LAK on r2SCAN geometries predicts that an O atom (bonded to 1 In, 1 Ga and 1 Zn at 1.79 to 2.06 Å) in In-Ga-Zn oxide (amorphous, 4:1:1 metal atomic ratio) (melt-quench model no. 1, without defects) (remark: such values missed their lab check; a learned potential made the glass) has a nuclear quadrupole coupling constant C_Q of ¹⁷O of 3.62 MHz. HSE06 on r2SCAN geometries predicts that an O atom (bonded to 3 Ga and 1 Zn; to 3 Ga without the defect; 3.78 Å from the defect) at interstitial H (charge -1; as a hydroxyl; nearest metals Zn at 2.1 Å, Ga at 2.3 Å, Ga at 2.5 Å, In at 2.9 Å and In at 3.2 Å) in melt-quenched amorphous InGaZnO$_4$ (quench rate 270 K/ps) (remark: such values missed their lab check; a learned potential made the glass; metals trap two of the electrons, and in HSE06 such forms are almost never as stable as charge +1; includes a lasting rearrangement of the glass) has a nuclear quadrupole coupling constant C_Q of ¹⁷O of -3.34 MHz. LAK on r2SCAN geometries predicts that an O atom (bonded to 4 Zn; 3.32 Å from the defect) at interstitial H (charge +1; as a hydroxyl; nearest metals Zn at 2.4 Å, In at 2.8 Å, Zn at 2.8 Å, Zn at 2.8 Å and In at 2.9 Å) in amorphous oxide of In and Zn in the atomic ratio 1:5 (remark: such values missed their lab check; a learned potential made the glass; includes a lasting rearrangement of the glass) has a nuclear quadrupole coupling constant C_Q of ¹⁷O of 1.41 MHz. LAK on r2SCAN geometries predicts that an O atom (bonded to 1 In, 1 Ga and 1 Zn; 3.92 Å from the defect) at an O vacancy holding one H (charge -1; as H on metal; the missing O was bonded to 3 In; nearest metals In at 1.5 Å, In at 2.2 Å, Ga at 2.5 Å, In at 2.7 Å and In at 3.5 Å) in In-Ga-Zn oxide (amorphous, 3:1:2 metal atomic ratio) (remark: such values missed their lab check; a learned potential made the glass; it may ionize in a larger cell; metals trap two of the electrons, and in HSE06 such forms are almost never as stable as charge +1; includes a lasting rearrangement of the glass) has a nuclear quadrupole coupling constant C_Q of ¹⁷O of 4.88 MHz. DFT-r2SCAN gives an O atom (bonded to 3 In; 3.11 Å from the defect) at an O vacancy holding one H (charge -1; as H on metal; the missing O was bonded to 3 In; nearest metals In at 1.4 Å, In at 1.9 Å, In at 2.3 Å, In at 3.1 Å and In at 3.8 Å) in glassy In$_2$O$_3$ (remark: such values missed their lab check; a learned potential made the glass; metals trap two of the electrons, and in HSE06 such forms are almost never as stable as charge +1) a nuclear quadrupole coupling constant C_Q of ¹⁷O of 5.22 MHz and a η$_Q$ of 0.48. DFT-r2SCAN predicts that an O atom (bonded to 2 In, 1 Ga and 1 Zn; 3.39 Å from the defect) at an O vacancy holding two H (charge +2; as one H on metal and a hydroxyl; the missing O was bonded to 2 In and 1 Zn; nearest metals In at 1.9 Å, Zn at 2.3 Å, In at 2.6 Å, Ga at 2.9 Å and Ga at 3.3 Å) in In-Ga-Zn oxide (amorphous, 3:2:1 metal atomic ratio) (remark: such values missed their lab check; a learned potential made the glass) has a nuclear quadrupole coupling constant C_Q of ¹⁷O of -1.41 MHz and a η$_Q$ of 0.58. DFT-r2SCAN gives an O atom (bonded to 1 In and 2 Ga; 2.76 Å from the defect) at interstitial H (charge -1; as H on metal; nearest metals Ga at 1.5 Å, In at 3.0 Å, In at 3.0 Å, Ga at 3.1 Å and Ga at 3.2 Å) in amorphous oxide of In and Ga in the atomic ratio 1:2 (remark: such values missed their lab check; a learned potential made the glass; usually not the lowest form at this charge) a nuclear quadrupole coupling constant C_Q of ¹⁷O of 4.54 MHz and a η$_Q$ of 0.41. DFT-r2SCAN predicts that an O atom (bonded to 4 Zn; 3.34 Å from the defect) at an O vacancy (charge 0; the missing O was bonded to 2 In and 2 Zn; nearest metals Zn at 1.6 Å, Zn at 1.8 Å, In at 1.9 Å, In at 2.8 Å and Zn at 2.9 Å) in amorphous oxide of In and Zn in the atomic ratio 1:3 (remark: such values missed their lab check; a learned potential made the glass; the sign means little, as η is near 1) has a nuclear quadrupole coupling constant C_Q of ¹⁷O of 2.51 MHz and a η$_Q$ of 0.91.